Calculated properties

compound & symmetry & case & theory & remark & result \\
\hline
Cd2Al2Se5 & P-3m1 & - & DFT-LDA & - & isotropic shear modulus μ (Hill approximation) 19.50 GPa; Hill Young's modulus EH 50.74 GPa; single-crystal elastic constant C11 90.49 GPa; single-crystal elastic constant C12 40.27 GPa; single-crystal elastic constant C13 21.39 GPa \\
Mg4SeTe3 & R3m & - & DD-r²SCANH+SOC & - & calculated band gap Eg 3.32 eV \\
Au2CdSiS3Te & Cm & - & DFT-LDA & - & cell volume per atom 22.1 Å³/atom \\
Si4C3Ge & I-42m & +0.8% uniaxial deformation along [001] & GGA-PBEsol & doubtful: the gap is so narrow that the bands may be crossed or inverted & calculated lowest direct band-gap energy E_dir 0.107 eV \\
Mo2Si & I4/mcm & - & DFT-LDA & - & min. optical phonon freq. at Γ (imag. as negative) 148.3 cm-1 \\
Cd5SSe3Te & R3m & uniaxial ε_[11-20] = +2.4%, ε⊥ = 0 & GGA-PBEsol & - & strain energy Es 3.746 meV/atom; σ (uniaxial, tension positive) 1.734 GPa \\
Pt2Br5ClI2 & Cm & - & r²SCAN+D3(BJ) & doubtful & mean high-frequency relative permittivity 10.10; polarization-averaged long-wavelength refractive index 3.179 \\
TiNH & F-43m & - & PET-OMat-S (machine-learned potential) & - & cell volume per atom 8.5 Å³/atom \\
CaGeF4 & Amm2 & - & GGA-PBEsol & - & calculated lowest direct band-gap energy E_dir 4.633 eV \\
V4SiSnC2 & P-6m2 & - & r²SCAN & - & calculated band gap Eg 0.00 eV \\
SrCdO2 & R-3m & - & SevenNet-l3i5 (machine-learned potential) & - & B0 93 GPa \\
CsRbNa2S2 & P4mm & - & WC & without LO-TO splitting & highest optical phonon frequency at Γ 217 cm-1 \\
GaBP2 & P-4m2 & -1.6% uniaxial deformation along [100] & r²SCAN & - & calculated band gap Eg 0.47 eV \\
Hg5Se3Te2 & Imm2 & - & GGA-PBEsol & - & cell volume per atom 31.0 Å³/atom \\
Mg3ZnO4 & Pmmm & -1.2% biaxial strain parallel to (001) & GGA-PBEsol & without LO-TO splitting & highest optical phonon frequency at Γ 571 cm-1 \\
In3AlAs4 & R3m & keeping the In3AlP4 lattice & optB88-vdW & - & calculated lowest direct band-gap energy E_dir 0.332 eV \\